Simulation summary

MnCs2S2 (space group Ibam) was studied in r2SCAN, where its B0 equals 22 GPa. Within r2SCAN, the (101) surface of HfWSi (space group Pnma) is found to have an E_vac − EF of 3.84 eV.